Simulation summary

CrMo2Mn6Si3 (space group C2/m, no. 12); r2SCAN; mean distance d_avg of the 8 nearest atoms from the Cr site 2.444 Å
Ta7Cr (space group C2/m, no. 12); r2SCAN; mean distance d_avg of the 8 nearest atoms from the Cr site 2.750 Å
Nb6Cr (space group C2/m, no. 12); r2SCAN; mean distance d_avg of the 8 nearest atoms from the Cr site 2.719 Å